{"compound": "monoanion [VO2(C6H5O2)(OH)]⁻ in water solution", "system": "tetrahedral, singlet, ligand bound by 1 phenolic O, protonated at phenolic O; ligand, in any protonation state: catecholate", "method": "B3LYP-D4/C-PCM with 12 explicit outer waters", "mean bond length from V to the ligand's phenolic O [Å]": 1.814, "V–oxo bond length (avg.) [Å]": 1.638, "V–O(H) bond length (avg.) [Å]": 1.803, "number of hydrogen bonds accepted from the solute by outer-shell water molecules": 2, "number of hydrogen bonds accepted from outer-sphere water molecules": 5}